First-principles data

crystal; space group; system; method; remark; result
diamond cubic elemental silicon; Fd-3m, No. 227; Ir(Si) defect, spin-polarized, total moment 0 μB at charge state +1 and 1 μB at charge state 0; DD-r2SCAN + one-dimensional multiphonon theory with HSE06 coupling; "from an extrapolated curve; other routes probably dominate; such values missed their lab check badly, and real capture can be far faster"; "direct nonradiative multiphonon electron capture cross section at T = 300 K, initial charge state +1 2.5e-18 cm²; hole-capture cross section of the 0 charge state at 300 K, direct multiphonon process 6.1e-21 cm²"
wurtzite aluminium nitride; -; P(Al) defect, spin-polarized, total moment 1 μB at charge state -3 and 0 μB at charge state -4; HISS + one-dimensional multiphonon theory with HSE06 coupling; "one charge is never the lowest (negative U); an unsure charge correction; the repulsion is overstated; such values missed their lab check badly, and real capture can be far faster"; direct nonradiative multiphonon electron capture cross section at T = 300 K, initial charge state -3 1.6e-23 cm²
monoclinic hafnium dioxide; P21/c, No. 14; Lu(Hf)-V(O) complex, O site, CN = 3 (Hf), d_avg = 2.08 Å, M = 0 μB (q = +1), 1 μB (q = 0), metastable at q = 0; r2SCAN + one-dimensional multiphonon theory with HSE06 coupling; "the host also self-traps holes; other routes probably dominate; such values missed their lab check badly, and real capture can be far faster"; hole-capture cross section of the 0 charge state at 300 K, direct multiphonon process 6.2e-24 cm²
HfZrO4 (hafnium zirconate); Pc, No. 7; Ti(Hf) defect, spin-polarized, total moment 0 μB at charge state 0 and 1 μB at charge state -1; HISS + one-dimensional multiphonon theory with HSE06 coupling; such values missed their lab check badly, and real capture can be far faster; direct nonradiative multiphonon electron capture cross section at T = 300 K, initial charge state 0 1.7e-18 cm²